| Compound | Space group | System | Theory | Remark | Result |
|---|---|---|---|---|---|
| ZnIn3AsTe4 | P1 | conduction electrons | r²SCAN + spin-orbit coupling | - | Seebeck coefficient at 300 K (doping 1e+18 per cm³) -206 μV/K; Seebeck coefficient at 300 K (doping 1e+19 per cm³) -70 μV/K; Seebeck coefficient at 300 K (doping 1e+20 per cm³) -56 μV/K |
| KSmPdO3 | C2/m | - | DFT-r2SCAN | - | mean phonon frequency (K) 139 cm-1; mean phonon frequency (Sm) 132 cm-1; mean phonon frequency (Pd) 197 cm-1; mean phonon frequency (O) 386 cm-1 |
| Na3Ca2TaO6 | Fddd | - | DFT-r2SCAN | without LO-TO splitting | highest zone-center phonon 683 cm-1 |
| tetragonal platinum monoxide | - | - | r²SCAN + spin-orbit coupling | The undoped crystal's own electrons and holes change the coefficient by 10 μV/K or more up to 10²⁰ per cm³ at 300 K, up to 10²¹ at 600 K and up to 10²¹ at 900 K, and the second set's often at heavier doping and lower temperature too. Those values hang on the overlap, and on giving electrons and holes the same relaxation time. r2SCAN can close a real gap | undoped Seebeck coefficient with scattering by density of states (300 K) 2 μV/K; undoped Seebeck coefficient with scattering by density of states (600 K) 16 μV/K; undoped Seebeck coefficient with scattering by density of states (900 K) 17 μV/K |